Simulation summary

HSE06 hybrid DFT run on LaCuOSe (P4/nmm), F on Se's site finished: (+1/-1) transition level above the valence band = 1.22 eV, (+1/-1) transition level below the conduction band = 1.50 eV
r2SCAN meta-GGA run on CoZr0.267Al0.733 (Pm-3m), random solid solution finished: mean magnitude of ms(Co) inside atomic spheres = 0.81 μB